First-principles data

compound; space group; system; method; energy of substitution [eV]
tetragonal PbTiO3; P4mm; Li substituting for Ti, 1 in 6; r2SCAN; 8.45